According to GGA-PBE, N₃TaTiW (space group P6̄) has an average DOS within approximately ±0.4 eV of the Fermi level of 0.149 states/eV per atom.
At the PBE+D3(BJ) level, S₈TaW₃ (space group Cm) (+2% (100) biaxial strain) (remark: doubtful) shows an average DOS within approximately ±0.4 eV of the Fermi level of 0.216 states/eV per atom.
At the GGA-PBEsol level, Al₃IrRh₂ (space group C2/m) (-3.6% (001) biaxial strain) (remark: doubtful: the average over energy may be far from the value at the Fermi level itself, and can even change the other way) shows an average DOS within approximately ±0.4 eV of the Fermi level of 0.271 states/eV per atom.
At the GGA-PBEsol level, Al₃As₂Ga₃N₃P (space group P31m) (-3.6% (0001) biaxial strain) shows an average DOS within approximately ±0.4 eV of the Fermi level of 0.167 states/eV per atom, an energy difference ΔE with respect to the unstrained lattice of 27.64 meV per atom and a mean in-plane stress σ∥ (positive = tensile) of -7.584 GPa.
At the DFT-LDA level, Ge₂S₈SiZr (space group C2/m) shows an average DOS within approximately ±0.4 eV of the Fermi level of 0.187 states/eV per atom.
At the GGA-PBE level, HfW2TiO8 (space group Cmmm) (+1% uniaxial strain along [001], other dimensions held) shows an average DOS within approximately ±0.4 eV of the Fermi level of 0.426 states/eV per atom, an energy difference ΔE with respect to the unstrained lattice of 1.591 meV per atom and an applied uniaxial stress (σ > 0 for tension) of 4.301 GPa.
At the GGA-PBE level, ordered WTaS₀.₅Te₃.₅ (space group Cm) (remark: doubtful) shows an average DOS within approximately ±0.4 eV of the Fermi level of 0.493 states/eV per atom.
According to GGA-PBEsol, Hf₂N₇Nb₄Ti (space group Imm2) ([100], [001] shear strain component = +1.12%) has an average DOS within approximately ±0.4 eV of the Fermi level of 0.418 states/eV per atom, an energy difference ΔE with respect to the unstrained lattice of 1.050 meV per atom and a shear stress of 2.835 GPa.
At the GGA-PBE level, HfNb₃O₈ (space group Immm) (+3.6% (010) biaxial strain) shows an average DOS within approximately ±0.4 eV of the Fermi level of 0.580 states/eV per atom, an energy difference ΔE with respect to the unstrained lattice of 45.95 meV per atom and a mean in-plane stress σ∥ (positive = tensile) of 15.87 GPa.
At the WC level, Ni4Bi3Sb (space group P-3m1) (P-3m1 order with 25% unlike pairs) shows an average DOS within approximately ±0.4 eV of the Fermi level of 0.598 states/eV per atom.
At the GGA-PBEsol level, C₅Ti₈ (space group R3̄m) shows an average DOS within approximately ±0.4 eV of the Fermi level of 0.506 states/eV per atom.
According to GGA-PBE, Co₆FePt₇ (space group P4/mmm) has an average DOS within approximately ±0.4 eV of the Fermi level of 1.129 states/eV per atom, a spin polarization ratio near the Fermi energy of -59.79 % and a largest on-site spin moment of 2.981 μB.